reaction Ni(acac)* → Ni(CH3C(O)CHC(CH2)O)* + H* on Ni/Si-terminated NiSi(010) (axes b < a < c), acac: acetylacetonate
functional: optB88-vdW//rev-vdW-DF2
remark: this method puts whole depositions too far uphill
ΔE_rxn (species adsorbed separately): -0.44 eV

reaction Rh(EtCp)(chd)* → Rh(chd)* + (EtCp)* on Rh(211), chd: 1,3-cyclohexadiene
functional: optB88-vdW//rev-vdW-DF2
remark: this method puts whole depositions too far uphill
ΔE_rxn (species adsorbed separately): -1.65 eV

the reaction Al(CH3)2* + MoO2Cl2* → Al(CH3)2Cl* + MoO2Cl* on Mo(110)
functional: r2SCAN+rVV10//rev-vdW-DF2
remark: this method puts whole depositions too far uphill
ΔE_rxn (species adsorbed separately): -0.01 eV

conversion of adsorbed CH2C(CH2)O and adsorbed oxygen into adsorbed CH2C(CH)O and adsorbed OH on Ru(10-15)
functional: rev-vdW-DF2
remark: not checked against measurements
ΔE_rxn (species adsorbed separately): 0.23 eV

amorphous SiO2 with 4.1 OH per nm², reaction O-H* + hexyne → O-(hexyne·H)* (hexyne = 3-hexyne), 1.45 nm² cell
functional: rev-vdW-DF2//r2SCAN+rVV10
remark: not checked against measurements; one patch of a glass that a learned potential made; the slab has a lower form
reaction energy from the separated reactants to the adsorbed products, with the surface annealed: -1.47 eV

unpassivated W(110) surface, reaction W(CO)6 → W(CO)5* + CO* (dissociative adsorption), surface supercell of 1.13 nm²
functional: RPBE//r2SCAN+rVV10
remark: not checked against measurements
E_rxn (product vs. separated reactants): -2.57 eV